At the HSE level, Ti substituting for Sn in Hf2SnGeO8 (space group Cmm2) (1 in 4) shows an energy of substitution of -4.6 eV.
According to r2SCAN+D4, Bi substituting for Si in Ba3SiO5 (space group P-43m) (1 in 4) has an energy of substitution of 8.2 eV.
At the PET-MAD-S 1.6 (machine-learned potential) level, a Zn-on-In substitution (site 1 of 2) in Ca2In3 (space group Fdd2, #43) (1 out of 18) shows an energy of substitution of 0.5 eV.
At the rVV10 level, a Cl-on-Se substitution (3-fold site) in Bi10Se3 (space group R-3m, #166) (1 out of 12) shows an energy of substitution of -0.4 eV.
At the SevenNet-l3i5 (machine-learned potential) level, a Cd-on-Ti substitution in anti-rutile dititanium nitride (1 out of 16) shows an energy of substitution of 2.9 eV.
According to PET-OMAD-S (machine-learned potential), Zr substituting for Nb in NbWCo4 (space group P-3m1) (1 in 6) has an energy of substitution of -0.4 eV.
According to HSE, a Ge-on-Ga substitution in Ca2IrGaO6 (space group C2/m, #12) (1 out of 4) has an energy of substitution of 0.2 eV.
At the HSE level, a Lu-on-Ba substitution in rhombohedral barium metatitanate (1 out of 9) shows an energy of substitution of 0.3 eV.
According to GGA-PBEsol, a Pt-on-Pd substitution (13-fold site) in BaCa4Pd5 (space group P4/mmm, #123) (1 out of 20) has an energy of substitution of -0.4 eV.
According to LDA, a Zn-on-Cu substitution (site 3 of 6) in AgCu2 (space group Cm, #8) (1 out of 24) (remark: doubtful: it includes the strain energy of another functional's geometry) has an energy of substitution of -0.5 eV.
At the r2SCAN+SOC level, a Cd-on-Au substitution in Pt3Au2 (space group P-3m1, #164) (1 out of 14) (remark: doubtful: it includes the strain energy of another functional's geometry) shows an energy of substitution of -1.0 eV.
At the HSE level, a Ga-on-As substitution (site 1 of 3) in CuGe3As4 (space group Pmn21, #31) (1 out of 16) shows an energy of substitution of -0.2 eV.
At the HSE level, an In-on-Si substitution in Cu2HgSiS2Se2 (space group Fmm2, #42) (1 out of 4) (remark: doubtful: it includes the strain energy of another functional's geometry) shows an energy of substitution of 1.0 eV.
At the WC level, an In-on-Ge substitution in CdGePAs (space group C2, #5) (1 out of 10) (remark: doubtful: it includes the strain energy of another functional's geometry) shows an energy of substitution of 0.3 eV.
At the HSE level, a K-on-Cs substitution in CsCaInBr6 (space group P312, #149) (1 out of 6) shows an energy of substitution of 0.3 eV.
According to r²SCAN, a Mo-on-Ta substitution in Zr2TaWC4 (space group P2/m, #10) (1 out of 4) has an energy of substitution of 1.6 eV.